First-principles data

Within r2SCAN meta-GGA, Pt2Mn9B8 in Pbam, No. 55 (remark: the magnetic order is undecided) is found to have a magnetic moment of 0.0 μB per atom. MoTi2B4C in R-3m, No. 166 was studied in r2SCAN meta-GGA, where its magnetic moment equals 0.0 μB per atom. La2CoOsAl4 in P21/m was studied in r2SCAN meta-GGA, where its magnetic moment equals 0.0 μB per atom. NbOI3 in C2 was studied in r2SCAN+rVV10, where its magnetic moment equals 0.0 μB per atom. Within r2SCAN meta-GGA, SnF3 in R-3 is found to have a magnetic moment of 0.0 μB per atom. Be2PI in I-42d, No. 122 was studied in r2SCAN meta-GGA, where its magnetic moment equals 0.0 μB per atom. Pa3CsO2N4 in P-3m1, No. 164 was studied in r2SCAN+rVV10, where its magnetic moment equals 0.0 μB per atom. Pd6CaNa2KB2 in P6/mmm, No. 191 was studied in r2SCAN meta-GGA, where its magnetic moment equals 0.0 μB per atom.